Computed values

1. Sc₃Mn₂CuPb₃ in #38: DFT-r2SCAN (remark: doubtful: it includes the strain energy of another functional's geometry) ScCuPb–ScMnPb mixing energy (P-62m endmembers as reference) -42.33 meV per atom
2. La₆Ge₂AsTe₃ in #2, neutral La vacancy (next to 2 As, 1 Ge and 3 Te), 36 atoms/cell: DFT-HSE06 (remark: doubtful: the average over energy may be far from the value at the Fermi level itself, and can even change the other way) N(E) within ~0.4 eV of EF 0.179 states/eV per atom
3. GaB₂P₃ in #8, neutral B vacancy (site 4 of 4), 24 atoms/cell: SOGGA (remark: doubtful: the cell, or its vacuum, may be too small for this result) theoretical largest spacing between adjacent energy levels near the Fermi level 0.599 eV, theoretical energy gap between occupied and unoccupied states 0.000 eV
4. Sc2HfB6 in P6/mmm, (10-10) surface, 4.7 Å film: DFT-PBEsol workfunction 4.07 eV
5. BeCdSe₂ in #26, (010) surface plane, 7.0 Å slab: DFT-HSE06 surface energy 0.38 J m-2
6. Mg2FeO4 in I41/amd, neutral N interstitial, 28-atom cell: DFT-HSE06 N(E) within ~0.4 eV of EF 0.000 states/eV per atom, net spin magnetic moment per cell 19 μ_B, highest spin moment of any atom 3.988 μ_B
7. Ta₃WMo₂ in #123, (101) surface plane, 6.1 Å slab: EAM (force field) surface energy 2.56 J m-2
8. LaPdGe₂Si, (100) surface slab, ca. 11 Å thick, in the ordered crystal's own setting, outermost La sites occupied by Y: DFT-PBEsol workfunction 4.24 eV
9. Ta₂CoAl₃ in #194, (10-10) surface plane, 13.2 Å slab: DFT-PBEsol surface energy 2.25 J m-2
10. Ba7Al4Ge9 in Fmm2: DFT-PBEsol N(E) within ~0.4 eV of EF 0.349 states/eV per atom
11. LaZnAs₂ in #129, (100) surface plane, 8.1 Å slab: DFT-r2SCAN N(E) within ~0.2 eV of EF 0.180 states/eV per atom
12. Na₂CdSiSe₃S in #8: DFT-HSE06 crystallographic density Dx 4.029 g/cm3, avg. NN distance rNN 2.446 Å, unit-cell parameter a 6.645 Å, unit-cell parameter b 10.74 Å, unit-cell parameter c 6.151 Å, lattice angle β of the conventional cell 121.3 °
13. VSn₂ in #140, (101) surface plane, 4.1 Å slab: PBEsol+DMFT long-time d-shell moment in the paramagnet (maximum over sites) 0.395 μ_B, highest instantaneous on-site magnetic moment of the d electrons 1.938 μ_B, quasiparticle mass renormalization 1.304
14. Sc2AlNbO7 in Cm, (010) surface, 13.3 Å film: DFT (LDA) ionisation energy 6.37 eV
15. Pt7Cu5 in P4mm, Ag substituting for Cu (site 3 of 5), 20% Ag: DFT-r2SCAN N(E) within ~0.4 eV of EF 0.912 states/eV per atom
16. Zr₂Ti₂Nb₂Ni₉ in #1: MACE-MPA-0 (machine-learned potential) Ti₂Nb₄Ni₉–Zr₄Ti₂Ni₉ mixing energy (Cm endmembers as reference) 2.413 meV per atom
17. AgBiSF₂ in #63, (110) surface plane, 11.0 Å slab: r2SCAN+D3(BJ) CBM depth below vacuum 3.22 eV
18. Ru4Co4NiRh3 in Fmm2: DFT-PBEsol mean interatomic distance between rhodium and its 12 nearest neighbouring atoms 2.616 Å
19. HfZrSe2Te2 in P3m1, Nb substituting for Zr (site 1 of 2), 1 in 6: r2SCAN+D3(BJ) substitutional energy 2.21 eV
20. Ru₇Rh₅ in #156, Fe incorporated on the Rh sublattice (site 4 of 5), doped with 20% iron: DFT (LDA) N(E) within ~0.4 eV of EF 1.063 states/eV per atom, spin polarization P close to the Fermi level -0.36 %, net spin magnetic moment per cell 1.81 μ_B, highest spin moment of any atom 2.089 μ_B
21. CaPdAs2 in P21/m, Ge substituting for As (4-fold site), 1 in 16: DFT-PBEsol N(E) within ~0.4 eV of EF 0.348 states/eV per atom
22. Sr2Cu3Se2O2 in I4/mmm, neutral Cu vacancy (4-fold site), 36-atom cell: DFT-HSE06 (remark: doubtful: a missing or small moment may come from starting with too little spin, or none) N(E) within ~0.4 eV of EF 0.176 states/eV per atom
23. MoNiCu₂ in #99, (110) surface plane, 9.1 Å slab: MS-PBEl N(E) within ~0.2 eV of EF 0.766 states/eV per atom
24. Ag₂Zn₅Al in #139, In incorporated on the Zn sublattice (next to 4 Ag, 2 Al and 6 Zn), substituted fraction x = 1/20: r2SCAN+SOC (remark: doubtful: it includes the strain energy of another functional's geometry) substitutional energy 0.50 eV
25. CmPd3 in Pm-3m: OFR2 (remark: not the ground state; doubtful: it includes the strain energy of another functional's geometry) ΔEf -0.79 eV atom⁻¹
26. ZnBi₂O₆ in #162, (11-20) surface plane, 10.9 Å slab: DFT-r2SCAN theoretical bandgap energy 0.92 eV [experimental value: ZnBi2O6 (P42/mnm): band gap 1.8 eV (approximate, n-type conductor)]
27. RbLiCl₂ in #129, (100) surface plane, 9.4 Å slab: DFT-r2SCAN CBM depth below vacuum 1.04 eV
28. HfV₆Ga₆ in #71: DFT-HSE06 N(E) within ~0.4 eV of EF 0.606 states/eV per atom
29. CaRh₃GaGe in #187, Li incorporated on the Ga sublattice, substituted fraction x = 1/6: DFT-PBEsol N(E) within ~0.4 eV of EF 0.528 states/eV per atom
30. ScPdAuZn in #216: PET-OMAD-S (machine-learned potential) minimum optical phonon frequency ω_min at the Γ point (imaginary modes negative) 83.89 cm-1
31. Mg₄ScRh₅ in #123, Ca incorporated on the Mg sublattice (next to 5 Mg, 8 Rh and 1 Sc), substituted fraction x = 1/16: DFT-PBEsol N(E) within ~0.4 eV of EF 0.581 states/eV per atom
32. MgCd₂HgTe₄ in #6, Ag incorporated on the Mg sublattice, substituted fraction x = 1/4: DFT-r2SCAN unit-cell parameter a 7.986 Å, unit-cell parameter b 4.617 Å, unit-cell parameter c 7.994 Å, average bond length at the dopant site (4 nearest neighbors) 2.778 Å, per-atom volume change ΔV/V0 -0.556 %